Calculations on Ga₅NAs₄ [Imm2] with PET-OMat-S (machine-learned potential) yield a volume of 20.9 A^3/atom. With DFT (PBEsol), we obtain for NbRu₂Zn [Fm3̄m] an E_form of -0.24 eV/atom. With PET-MAD-S 1.6 (machine-learned potential), we obtain for Y₃Co [Cmcm] (6 GPa) a volume of 23.5 A^3/atom. With LAK, we obtain for In2AlP2As [P3m1] (+1.6% biaxial strain in the (0001) plane, other dimensions held) a mh* (harmonic average over directions) of 0.255 m_e. Calculations on La4Ga3 [R-3] with DFT (PBEsol) yield a D(E) averaged from about 0.4 eV below to about 0.4 eV above EF of 1.005 states/eV per atom, a VRH shear modulus G of 11.50 GPa, a polycrystalline Young's modulus (Hill) of 31.98 GPa, a C11 of 78.10 GPa, a C12 of 34.83 GPa and a C13 of 35.61 GPa. With SevenNet-0 (machine-learned potential), we obtain for Mn₅Ta [P6̄2m] a VRH shear modulus G of 44.57 GPa, a polycrystalline Young's modulus (Hill) of 126.2 GPa, a C11 of 293.8 GPa, a C12 of 222.2 GPa, a C13 of 216.7 GPa and a C33 of 367.7 GPa. With DFT (LDA), we obtain for BaSrCa₂Zn₄Si₄ [C2/m] a volume of 21.6 A^3/atom. With DFT (PBEsol), we obtain for RuCoNi2 [Imm2] a longest Co–X distance (X = first-shell neighbor) of 2.545 angstrom. Calculations on zincblende Si₀.₅Ge₀.₅ with DFT (PBEsol) yield a VRH shear modulus G of 56.27 GPa, a polycrystalline Young's modulus (Hill) of 137.3 GPa, a C11 of 137.7 GPa, a C12 of 53.57 GPa and a C44 of 68.39 GPa. Calculations on HfPdCo [I4mm] with PBEsol+DMFT yield a calculated band-gap energy of 0.00 eV. Calculations on Sc₂Al₃BN₆ [R3] with DFT (r2SCAN) yield a calculated smallest direct gap of 3.714 eV. Calculations on CsNa₂PO₄ [I4̄2m] with DFT (PBEsol) (remark: doubtful) yield a mh* (harmonic average over directions) of 1.929 m_e.